Calculated properties

Formula, System, Functional, Remark, Result
amorphous GaZnO_x (Ga/Zn = 5/1), "Ga atom (bonded to 4 O; 3.56 Å from the defect) at interstitial H (charge -1; as a hydroxyl; nearest metals Ga at 2.4 Å, Ga at 2.6 Å, Ga at 2.7 Å, Zn at 3.0 Å and Ga at 3.2 Å)", DFT (r2SCAN), "such values missed their lab check; a learned potential made the glass; metals trap two of the electrons; the sign means little, as η is near 1", ⁷¹Ga NMR quadrupolar coupling parameter C_Q -7.2 MHz; electric field gradient asymmetry parameter 0.91
amorphous Ga2O3, "Ga atom (bonded to 5 O; 3.57 Å from the defect) at an O vacancy (charge +2; the missing O was bonded to 3 Ga; nearest metals Ga at 1.6 Å, Ga at 2.5 Å, Ga at 2.7 Å, Ga at 3.2 Å and Ga at 3.3 Å)", HSE06 on r2SCAN geometries, such values missed their lab check; a learned potential made the glass, ⁷¹Ga NMR quadrupolar coupling parameter C_Q 25.1 MHz